Calculated properties

- Ta2NbC3 in P-3m1: DFT (PBEsol) compression modulus 337 GPa
- Sc2AlRu in P4/mmm: DFT (PBEsol) compression modulus 118 GPa
- AlIn3S6 in R3: MACE-MPA-0 (machine-learned potential) compression modulus 78 GPa
- SnGe2Si9 in P31m: DFT (PBEsol) compression modulus 83 GPa